When CuFeF6 [P21/c] is calculated with r2SCAN+U, the mass per unit volume is 4.23 g/cc.
When MgFeCrO4 [Cmc21] is calculated with DFT-r2SCAN, the mass per unit volume is 4.50 g/cc, the energy above the convex hull of competing phases is 89 meV/atom and the cohesive energy of the solid is 5.31 eV per atom.
We ran DFT-r2SCAN on hexagonal SrNiGe [P6_3/mmc] and found that its mass per unit volume is 5.44 g/cc, its cohesive energy of the solid is 3.90 eV per atom and its D(E_F) is 1.04 per eV per atom.
We ran r2SCAN+D4 on SO2Cl2 [Fdd2] and found that its mass per unit volume is 2.10 g/cc and its energy above the convex hull of competing phases is -83 meV/atom.
When CaO2 [P6/mmm] is calculated with DFT-PBE, the mass per unit volume is 3.34 g/cc, the energy above the convex hull of competing phases is 716 meV/atom, the cohesive energy of the solid is 3.97 eV per atom and the D(E_F) is 0.71 per eV per atom. As measured, CaO2 (I4/mmm) has a density of 3.23 g/cm³.
We ran r2SCAN+rVV10 on orthorhombic Hg3Au2S4 [I222] and found that its mass per unit volume is 8.45 g/cc and its cohesive energy of the solid is 2.61 eV per atom.
When tetragonal Sn2GeO6 [P4_2/mnm] is calculated with DFT-PBE, the mass per unit volume is 6.46 g/cc, the energy above the convex hull of competing phases is 28 meV/atom and the cohesive energy of the solid is 4.78 eV per atom.
When A-site-ordered perovskite CaCu3Fe4O12 [Im-3] is calculated with r2SCAN+U, the mass per unit volume is 5.42 g/cc, the energy above the convex hull of competing phases is 44 meV/atom and the D(E_F) is 0.20 per eV per atom.
We ran r2SCAN+U on Pb2TiReO6 [Pmm2] and found that its mass per unit volume is 9.83 g/cc and its energy above the convex hull of competing phases is 52 meV/atom.
When orthorhombic CeYB8 [Cmmm] is calculated with DFT-r2SCAN, the mass per unit volume is 5.07 g/cc, the energy above the convex hull of competing phases is 5 meV/atom, the cohesive energy of the solid is 6.42 eV per atom and the D(E_F) is 0.35 per eV per atom.
We ran DFT-r2SCAN on monoclinic Nb2Mo2O11 [C2/m] and found that its mass per unit volume is 4.57 g/cc, its energy above the convex hull of competing phases is 31 meV/atom and its cohesive energy of the solid is 6.12 eV per atom.
We ran DFT-r2SCAN on tetragonal PbHgF4 [I4_1/amd] and found that its mass per unit volume is 8.57 g/cc and its cohesive energy of the solid is 3.22 eV per atom.
When Cr3AlB2 [Pmmm] is calculated with DFT-r2SCAN, the mass per unit volume is 5.68 g/cc, the energy above the convex hull of competing phases is 58 meV/atom, the cohesive energy of the solid is 4.71 eV per atom and the D(E_F) is 0.41 per eV per atom.
We ran r2SCAN+U on orthorhombic ferrous chromate (FeCrO4) [Cmmm] and found that its mass per unit volume is 4.86 g/cc and its D(E_F) is 0.068 per eV per atom.
When rhombohedral KClF2 [R-3m] is calculated with DFT-PBE, the mass per unit volume is 1.91 g/cc, the energy above the convex hull of competing phases is -70 meV/atom and the cohesive energy of the solid is 2.86 eV per atom.
We ran DFT-r2SCAN on rhombohedral AgScS2 [R-3m] and found that its mass per unit volume is 3.91 g/cc and its cohesive energy of the solid is 4.61 eV per atom.